We ran r²SCAN on CuZrTiSe4 (Imma) and found that its calculated bandgap is 0.00 eV.